Simulation summary

Al₄InCuS₈ [R3m, #160], -1% biaxial strain in the (11-20) plane; GGA-PBE; strain along the (112̄0) plane normal: 0.739 %